First-principles data

With r2SCAN+rVV10, we obtain for the GaN (0001) face bearing H2O on one in four first-layer Ga atoms and OH on all the others, once F has displaced 8.6 OH/nm² (simulation cell with a 1.05 nm² cross-section parallel to the surface) (remark: the polar slab has an unscreened field; the starting surface has a lower form) a change in the vacuum level from the unmodified surface, with potentials aligned deep in the slab of 1.73 eV.